Calculated properties

[HISS] O vacancy with 2 neighboring O replaced by 2 N, near the a-SiO2/a-InGaZnO4 interface, a-InGaZnO4 side of interface 2, d = 0.7 Å (remark: one site in one model; its depth differs with its charge; the same calculation in HSE06 missed its lab check): transition level above valence band of amorphous InGaZnO4 (+3/+2) = 0.46 eV, transition level above valence band of amorphous InGaZnO4 (+2/+1) = 1.49 eV, transition level above valence band of amorphous InGaZnO4 (+1/0) = 3.39 eV